DFT results

AlAsIn₃Sb₃ (space group P3m1, no. 156) by r²SCAN+rVV10+SOC → near-Fermi-level density of states (DOS, window half-width ≈ 0.4 eV) 0.043 states/eV per atom
Mn₈Nb₃W (space group P3m1, no. 156), Cu_Mn defect (site 2 of 4), 1 in every 24 substituted by r²SCAN → near-Fermi-level density of states (DOS, window half-width ≈ 0.4 eV) 1.252 states/eV per atom
BPt₄U (space group P6/mmm, no. 191) by PBEsol → near-Fermi-level density of states (DOS, window half-width ≈ 0.4 eV) 1.428 states/eV per atom, electron spin polarization in an energy window around EF 75.04 %, largest atomic spin magnetic moment 2.056 Bohr magnetons
Hf6ZnGa2 (space group P-62m), neutral Hf-on-Ga antisite, 27-atom cell by PBEsol → near-Fermi-level density of states (DOS, window half-width ≈ 0.4 eV) 0.873 states/eV per atom
delta-chromium metal, Mg_Cr defect (14-fold site), 1 in every 32 substituted by r²SCAN+rVV10 → near-Fermi-level density of states (DOS, window half-width ≈ 0.4 eV) 0.738 states/eV per atom
La5Si2Te (space group Fmmm) by MN15-L → near-Fermi-level density of states (DOS, window half-width ≈ 0.4 eV) 1.153 states/eV per atom
RhTa (space group P4/nmm, no. 129) by r²SCAN → near-Fermi-level density of states (DOS, window half-width ≈ 0.4 eV) 0.821 states/eV per atom
cubic Laves phase Pt₂Pu, Al_Pt defect, 1 in every 16 substituted by PBEsol → near-Fermi-level density of states (DOS, window half-width ≈ 0.4 eV) 2.110 states/eV per atom, electron spin polarization in an energy window around EF 82.74 %, total spin magnetic moment of the cell 42.62 Bohr magnetons, largest atomic spin magnetic moment 5.059 Bohr magnetons
Pd₆SbY (space group P4/mmm, no. 123), Pb_Sb defect, 1 in every 4 substituted by PBEsol → near-Fermi-level density of states (DOS, window half-width ≈ 0.4 eV) 0.395 states/eV per atom
HfRh3Ge2 (space group P63/mmc) by PBEsol → near-Fermi-level density of states (DOS, window half-width ≈ 0.4 eV) 0.337 states/eV per atom
AgF₆Te (space group Fm3̄m, no. 225), neutral V_Ag defect, 32-atom host supercell by HSE06 → near-Fermi-level density of states (DOS, window half-width ≈ 0.4 eV) 0.189 states/eV per atom
LaSc₃Zn₄ (space group P4/mmm, no. 123), Ta_Sc defect (site 2 of 3), 1 in every 12 substituted by r²SCAN+D3(BJ) → near-Fermi-level density of states (DOS, window half-width ≈ 0.4 eV) 0.806 states/eV per atom